Formula  Space group  Functional  Remark  Average electron effective mass [m₀]
monoclinic Sb4S3Te3  #8  rev-vdW-DF2  doubtful: the gap is so narrow that the bands may be inverted  0.18